Calculated properties

Formula & System & Functional & Remark & Result \\
\hline
a-Al$_{2}$O$_{3}$ (7.2 OH/nm²) & reaction Hf(NEtMe)4 → Hf(NEtMe)3* + NEtMe* (Hf(NEtMe)4 = tetrakis(ethylmethylamido)hafnium), 2.22 nm² periodic slab, gas held at 10 Pa & transition-state theory on r2SCAN+rVV10 & this method missed its lab check on sticking probabilities; includes a surface proton's move; one patch of a glass that a learned potential made; the slab has a lower form; with estimated vibrations & log10 of the prefactor of the reaction from the adsorbed state in s⁻¹ (250 °C) 13.8; log10 of the rate constant of the reaction from the adsorbed state in s⁻¹ (250 °C) 3.6 \\
W(110) (clean surface) & reaction MoCl5 → MoCl4* + Cl* at a full inhibitor layer of C6H6 (bound by C6H6 → C6H5* + ½ H2; 2.7 per nm²), less one molecule per cell,, 1.48 nm² periodic slab, gas held at 10 Pa & transition-state theory on r2SCAN+rVV10 & not checked against measurements; from a constrained structure, not a true saddle; with estimated vibrations & log10 of the prefactor of the reaction from the adsorbed state in s⁻¹ (400 °C) 13.2; log10 of the rate constant of the reaction from the adsorbed state in s⁻¹ (400 °C) 10.5 \\
Mo(110) (clean surface) & reaction Ru(EtCp)2 → Ru(EtCp)* + EtCp* (Ru(EtCp)2 = bis(ethylcyclopentadienyl)ruthenium) at a full inhibitor layer of bis(dimethylamino)dimethylsilane (bound by SiMe2(NMe2)2 → SiC6H17N2* + ½ H2; 2.0 per nm²), 1.54 nm² periodic slab, gas held at 10 Pa & transition-state theory on r2SCAN+rVV10 & not checked against measurements; from a constrained structure, not a true saddle; the inhibitors move aside, over an unknown barrier; with estimated vibrations & log10 of the prefactor of the reaction from the adsorbed state in s⁻¹ (250 °C) 12.9; log10 of the rate constant of the reaction from the adsorbed state in s⁻¹ (250 °C) 2.3 \\
Ru(0001) (clean surface) & reaction [C2H3O2]* + Ru(EtCp)2 → EtCp* + [C2H3O2]Ru(EtCp)* (Ru(EtCp)2 = bis(ethylcyclopentadienyl)ruthenium) at a full inhibitor layer of acetic acid (bound by AcOH → C2H3O2* + ½ H2; 7.6 per nm²), 1.57 nm² periodic slab, gas held at 10 Pa & transition-state theory on r2SCAN+rVV10 & not checked against measurements; from a constrained structure, not a true saddle; with estimated vibrations & log10 of the prefactor of the reaction from the adsorbed state in s⁻¹ (250 °C) 12.8; log10 of the rate constant of the reaction from the adsorbed state in s⁻¹ (250 °C) -63.5 \\
a-SiO$_{2}$ (4.1 OH/nm²) & reaction O-[C4H12NSi]* + TiCl4 → O-TiCl3* + [C4H12NSi]Cl at a full inhibitor layer of bis(dimethylamino)dimethylsilane (bound by SiMe2(NMe2)2 + H* → SiC4H12N* + C2H7N; 2.1 per nm²), less one molecule per cell,, 1.45 nm² periodic slab, gas held at 10 Pa & transition-state theory on r2SCAN+rVV10 & not checked against measurements; one patch of a glass that a learned potential made; the reference layer relaxed to a lower form; the slab has a lower form; with estimated vibrations & log10 of the prefactor of the reaction from the adsorbed state in s⁻¹ (250 °C) 13.1; log10 of the rate constant of the reaction from the adsorbed state in s⁻¹ (250 °C) -4.9 \\
Cu(111) (clean surface) & reaction HfCp(NMe2)3 → Hf(C5H5)(NMe2)2* + NMe2* (HfCp(NMe2)3 = (cyclopentadienyl)tris(dimethylamido)hafnium) at a full inhibitor layer of acetylacetone (enol) (bound by Hacac → C5H7O2* + ½ H2; 2.7 per nm²), less one molecule per cell,, 1.48 nm² periodic slab, gas held at 10 Pa & transition-state theory on r2SCAN+rVV10 & not checked against measurements; an unconfirmed saddle; the inhibitors move aside, over an unknown barrier; with estimated vibrations & log10 of the prefactor of the reaction from the adsorbed state in s⁻¹ (250 °C) 9.8; log10 of the rate constant of the reaction from the adsorbed state in s⁻¹ (250 °C) -1.3 \\
a-HfO$_{2}$ (6.7 OH/nm²) & reaction O-H* + Hf(MeCp)2Me(OMe) → O-Hf(MeCp)2(OMe)* + CH4 (Hf(MeCp)2Me(OMe) = methoxo(methyl)bis(methylcyclopentadienyl)hafnium) at a full inhibitor layer of aniline (bound by aniline + OH* → C6H6N* + H2O; 4.2 per nm²), less one molecule per cell,, 1.19 nm² periodic slab, gas held at 10 Pa & transition-state theory on r2SCAN+rVV10 & not checked against measurements; a surface atom is drawn up, over an unknown barrier; an unconfirmed saddle; one patch of a glass that a learned potential made; with estimated vibrations & log10 of the prefactor of the reaction from the adsorbed state in s⁻¹ (250 °C) 10.1; log10 of the rate constant of the reaction from the adsorbed state in s⁻¹ (250 °C) -12.9 \\
clean TiN(100) & reaction Ru(chd)(CO)3 → Ru(chd)(CO)2* + CO* (Ru(chd)(CO)3 = tricarbonyl(1,3-cyclohexadiene)ruthenium) at a full inhibitor layer of butanal (bound by butanal → C4H7O* + ½ H2; 5.6 per nm²), 1.78 nm² periodic slab, gas held at 10 Pa & transition-state theory on r2SCAN+rVV10 & not checked against measurements; a structure isn't fully relaxed; from a constrained structure, not a true saddle; its electronic state is in doubt; with estimated vibrations & log10 of the prefactor of the reaction from the adsorbed state in s⁻¹ (250 °C) 11.3; log10 of the rate constant of the reaction from the adsorbed state in s⁻¹ (250 °C) -39.9 \\
amorphous Si3N4 with 4.3 NH2 and 4.3 NH per nm² & reaction [C6H5S]* + MoO2Cl2 → Cl* + [C6H5S]MoO2Cl at a full inhibitor layer of benzenethiol (bound by PhSH + NH2* → C6H5S* + NH3; 3.4 per nm²), 1.16 nm² cell, gas at 10 Pa & transition-state theory on r2SCAN+rVV10 & not checked against measurements; its edge-sharing tetrahedra may be unusually reactive; one patch of a glass that a learned potential made; the slab has a lower form; with estimated vibrations & log10 of the prefactor of the reaction from the adsorbed state in s⁻¹ (400 °C) 12.4; log10 of the rate constant of the reaction from the adsorbed state in s⁻¹ (400 °C) -0.4 \\
Co(0001) (clean surface) & reaction Ta(NMe2)5 → Ta(NMe2)4* + NMe2* (Ta(NMe2)5 = pentakis(dimethylamido)tantalum), 0.84 nm² periodic slab, gas held at 10 Pa & transition-state theory on r2SCAN+rVV10 & this method missed its lab check on sticking probabilities; crowded by its periodic images; with estimated vibrations & log10 of the prefactor of the reaction from the adsorbed state in s⁻¹ (250 °C) 8.9; log10 of the rate constant of the reaction from the adsorbed state in s⁻¹ (250 °C) 3.6 \\